DFT-PBEsol gives HfNb2WN4 (space group P-6m2, no. 187) a softest optical mode frequency at q = 0 (negative if unstable) of 78.14 1/cm.

SevenNet-0 (machine-learned potential) predicts that a neutral calcium vacancy defect in Ca2AgIn8 (space group P4/mmm, no. 123) (33-atom cell, from the pure elements) has a ΔEf of 1.59 eV.

DFT (LDA) predicts that a copper-for-magnesium substitution in Mg3RhPd2Ga3 (space group P-62m, no. 189) (1 in 9) has a density of states within about 0.4 eV of the Fermi energy of 0.413 states/eV per atom.

HSEsol gives a gallium-for-aluminum substitution in YZn2Al2 (space group I4/mmm, no. 139) (1 in 10) a density of states within about 0.4 eV of the Fermi energy of 0.218 states/eV per atom.

hybrid DFT (HSE06) gives an iodine-for-sulfur substitution in Mg2SSe (space group I-42d, no. 122) (10% I) a theoretical largest spacing between adjacent energy levels near the Fermi level of 3.770 eV and a theoretical ε(lowest unoccupied) − ε(highest occupied) of 0.000 eV.

DFT (r2SCAN) predicts that a mercury-for-gallium substitution in Ca4Ag2InGa (space group R-3m, no. 166) (1 in 4) has a density of states within about 0.4 eV of the Fermi energy of 0.587 states/eV per atom.

rev-vdW-DF2 predicts that a selenium-for-arsenic substitution in Al4N2PAs (space group P3m1, no. 156) (1 in 4) has a density of states within about 0.4 eV of the Fermi energy of 0.132 states/eV per atom.

DFT-PBEsol predicts that an arsenic-for-germanium substitution in Hf3Zr2Ge3 (space group P63/mcm, no. 193) (1 in 12) has a ΔE_sub of -0.42 eV.

HSE06+D3(BJ) gives a zinc-for-molybdenum substitution in ZrMo2O8 (space group P-3m1, no. 164) (25% Zn) a theoretical largest spacing between adjacent energy levels near the Fermi level of 1.159 eV, a theoretical ε(lowest unoccupied) − ε(highest occupied) of 0.000 eV, a net spin magnetic moment per cell of 4 Bohr magnetons and a largest atomic spin magnetic moment of 1.527 Bohr magnetons.

hybrid DFT (HSE06) gives Ga substituting for Ca in Ca2Ru2O7 (space group I41/amd) (1 in 8) (remark: doubtful: it includes the strain energy of another functional's geometry) a ΔE_sub of 0.47 eV.

DFT (r2SCAN) gives a two-dimensional (2D) nanosheet of MnSeF (space group P3m1, no. 156) (1 layer) a net magnetization of 1.33 Bohr magnetons per atom.

PET-OMat-S (machine-learned potential) gives a neutral aluminum vacancy defect (4-fold site) in MgZnAl4O8 (space group R3m, no. 160) (56-atom cell, from the pure elements) a ΔEf of 9.23 eV.

hybrid DFT (HSE06) predicts that the SrFe2ZrO6 (010) surface (space group Pmn21, no. 31) (11.0 Å film) (remark: not the ground state; doubtful: the cells may be in different spin or electronic states, so their differences needn't come from the stated change) has an electron affinity χ of 2.92 eV.

HISS gives a neutral sulfur vacancy defect (site 1 of 2) in a sheet of Mo3S2Se4 (27-atom cell) a theoretical largest spacing between adjacent energy levels near the Fermi level of 1.419 eV and a theoretical ε(lowest unoccupied) − ε(highest occupied) of 1.419 eV.

optPBE-vdW gives the (001) surface of Nb3MoRu (space group Cmcm) (9.0 Å film) (remark: doubtful: it includes the strain energy of another functional's geometry) a surface energy of 2.57 J/m^2.

DFT (r2SCAN) predicts that the TaAsTe (100) surface (space group Immm, no. 71) (5.4 Å film) has a theoretical electronic band gap of 0.00 eV.

DFT-PBEsol predicts that NaBiHf2O6 (space group C2/m, no. 12) has an a-axis lattice constant of 11.16 angstrom, a b lattice parameter of 5.690 angstrom and a cell parameter along the c axis of 5.626 angstrom.

WC gives the LiAgSO4 (100) surface (space group I-4, no. 82) (12.7 Å film) a theoretical direct band gap of 2.852 eV.

DFT (r2SCAN) predicts that CrPd6Sn (space group P4/mmm, no. 123) has a density of states within about 0.4 eV of the Fermi energy of 0.892 states/eV per atom, a spin polarization near the Fermi level of 40.41 % and a largest atomic spin magnetic moment of 3.474 Bohr magnetons.

DFT (r2SCAN) gives a neutral sulfur antisite on the manganese site (site 1 of 2) in MnBi2S4 (space group C2/m, no. 12) (28-atom cell) (remark: not the ground state) a mean outward displacement of first-shell atoms from the defect site of 0.206 angstrom and a max. displacement of host atoms of 0.919 angstrom.

rev-vdW-DF2 predicts that a neutral C interstitial in Ta8Mo (space group I4/mmm) (27-atom cell) (remark: doubtful) has a density of states within about 0.4 eV of the Fermi energy of 1.040 states/eV per atom.

DFT (r2SCAN) predicts that the TiNiSi-type MnCoGe (010) surface (3.7 Å film) has an average distance from each atom to its closest neighbor of 2.525 angstrom, a slab thickness between the outermost nuclei of 2.415 angstrom and a min. internuclear distance of 2.522 angstrom.

DFT-PBEsol gives a neutral In vacancy (site 2 of 2) in In3GaAl2Sb6 (space group P2) (24-atom cell, from the pure elements) a ΔEf of 2.23 eV.

r2SCAN+D3(BJ)-ATM gives the Ca2VO4 (010) surface (space group Pbam, no. 55) (13.7 Å film) an electron affinity χ of 1.80 eV.

DFT-PBEsol predicts that the Sc2RuZn2 (101) surface (space group I4/mmm, no. 139) (9.4 Å film) has a surface energy of 1.84 J/m^2.

hybrid DFT (HSE06) gives SrV2O5 (space group P21/m, no. 11) a theoretical ε(lowest unoccupied) − ε(highest occupied) of 3.348 eV and a largest atomic spin magnetic moment of 0.774 Bohr magnetons.

DFT (r2SCAN) predicts that the NbMo (110) surface (space group Pm-3m, no. 221) (6.8 Å film) has a surface energy of 2.83 J/m^2.

DFT-PBEsol predicts that Gd substituting for Y in Y2ScIn3Se6 (space group C2/m) (1 in 6) has a ΔE_sub of 0.02 eV.

PET-OMAD-S (machine-learned potential) predicts that a platinum-for-gold substitution (next to 8 Au and 4 Cu) in Au4Cu (space group I4/mmm, no. 139) (1 in 20) has a ΔE_sub of -0.07 eV.

HISS gives the Bi2CuO4 (100) surface (space group I4/mmm, no. 139) (9.8 Å film) a density of states within about 0.2 eV of the Fermi energy of 0.113 states/eV per atom.

DFT (r2SCAN) predicts that the Zn2SeTe (010) surface (space group Cm, no. 8) (10.4 Å film) has a surface energy of 0.34 J/m^2.

SevenNet-0 (machine-learned potential) gives a nickel-for-chromium substitution in NaCrSe2 (space group P-3m1, no. 164) (1 in 9) a ΔE_sub of 1.33 eV.